DFT results

With r2SCAN ΔSCF on r2SCAN+rVV10 geometries, we obtain for an O atom (bonded to H and C; donating an H bond to O) of intact adsorbed EtCOOH on 0.25 ML O(fcc)/Ir(111)-(2×2) (coverage 0.98 per nm²) (remark: not checked against measurements; at best metastable, as a reacted form is lower) a core-level O 1s binding-energy shift (relative to O bonded to H and C in gaseous EtCOOH, after adding the adsorbate-free surface's work function) of -1.15 eV, an initial-state part of the O 1s shift (relative to O bonded to H and C in gaseous EtCOOH, after adding the adsorbate-free surface's work function) of 1.30 eV and a final-state (screening) part of the O 1s shift (relative to O bonded to H and C in gaseous EtCOOH, after adding the adsorbate-free surface's work function) of -2.45 eV.